First-principles data

At the r2SCAN+rVV10 level, YCo3Ni2 (P6/mmm) shows a highest magnetic moment on any atom of 1.86 Bohr magnetons, a saturation magnetisation μ_0M_s of 0.83 T, an absolute spin polarisation at the Fermi level of 70 % and an energy change from FM to the most stable non-FM ordering of 42 meV per magnetic atom.

At the HSE level, Cs2KOsO6 (Fmm2) shows a highest magnetic moment on any atom of 0.82 Bohr magnetons, a saturation magnetisation μ_0M_s of 0.06 T and an energy change from FM to the most stable non-FM ordering of 0.0 meV per magnetic atom.

At the r²SCAN level, NaYCu2O4 (P4/mmm) shows a highest magnetic moment on any atom of 0.48 Bohr magnetons, a saturation magnetisation μ_0M_s of 0.00 T and an energy change from FM to the most stable non-FM ordering of -42 meV per magnetic atom.

According to r²SCAN, LiMn2Ge (Cmcm) has a highest magnetic moment on any atom of 3.82 Bohr magnetons, a saturation magnetisation μ_0M_s of 0.00 T, an absolute spin polarisation at the Fermi level of 0.0 % and an energy change from FM to the most stable non-FM ordering of -178 meV per magnetic atom.

According to r2SCAN+U, Sr4Co3O9 (Cm) has a highest magnetic moment on any atom of 2.90 Bohr magnetons, a saturation magnetisation μ_0M_s of 0.00 T and an energy change from FM to the most stable non-FM ordering of -19 meV per magnetic atom.

According to r²SCAN, Fe2Co2Ir3Pd (R3m) has a highest magnetic moment on any atom of 3.31 Bohr magnetons, a saturation magnetisation μ_0M_s of 1.55 T, an absolute spin polarisation at the Fermi level of 75 % and an energy change from FM to the most stable non-FM ordering of 18 meV per magnetic atom.

According to r2SCAN+rVV10, VSe2I2 (C2/m) has a highest magnetic moment on any atom of 1.30 Bohr magnetons, a saturation magnetisation μ_0M_s of 0.00 T and an energy change from FM to the most stable non-FM ordering of -46 meV per magnetic atom.

At the r2SCAN+rVV10 level, GdMgAu (P-62m) (remark: the magnetic order is undecided) shows a highest magnetic moment on any atom of 7.22 Bohr magnetons, a saturation magnetisation μ_0M_s of 1.33 T, an absolute spin polarisation at the Fermi level of 2 % and an energy change from FM to the most stable non-FM ordering of 3 meV per magnetic atom.

At the r²SCAN level, CdFe2S4 (I-4) shows a highest magnetic moment on any atom of 3.41 Bohr magnetons, a saturation magnetisation μ_0M_s of 0.00 T and an energy change from FM to the most stable non-FM ordering of -511.2 meV per magnetic atom.

At the r²SCAN level, Li2LuAg (Fm-3m) shows a highest magnetic moment on any atom of 0.16 Bohr magnetons, a saturation magnetisation μ_0M_s of 0.13 T, an absolute spin polarisation at the Fermi level of 8 % and an energy change from FM to the most stable non-FM ordering of 13.1 meV per magnetic atom.

According to r²SCAN, Sr4CrOsTc2O12 (Cm) has a highest magnetic moment on any atom of 2.14 Bohr magnetons.

According to r²SCAN, CeMo4O13 (Cmm2) (remark: the magnetic order is undecided) has a highest magnetic moment on any atom of 0.88 Bohr magnetons, a saturation magnetisation μ_0M_s of 0.00 T and an absolute spin polarisation at the Fermi level of 0.0 %.

According to r²SCAN, TlFe(SeO4)2 (P-3) has a highest magnetic moment on any atom of 3.96 Bohr magnetons, a saturation magnetisation μ_0M_s of 0.00 T and an energy change from FM to the most stable non-FM ordering of -3 meV per magnetic atom.

At the r²SCAN level, Y2MnCo3 (P6/mmm) shows a highest magnetic moment on any atom of 2.77 Bohr magnetons, a saturation magnetisation μ_0M_s of 0.00 T, an absolute spin polarisation at the Fermi level of 0.0 % and an energy change from FM to the most stable non-FM ordering of -22 meV per magnetic atom.

At the r²SCAN level, Ba2CaPuO6 (P21/c) (remark: the magnetic order is undecided) shows a highest magnetic moment on any atom of 2.04 Bohr magnetons, a saturation magnetisation μ_0M_s of 0.14 T and an energy change from FM to the most stable non-FM ordering of 0.0 meV per magnetic atom.

At the r2SCAN+rVV10 level, BaMn5Sb4 (I-4m2) shows a highest magnetic moment on any atom of 4.33 Bohr magnetons, a saturation magnetisation μ_0M_s of 0.22 T and an energy change from FM to the most stable non-FM ordering of -293 meV per magnetic atom.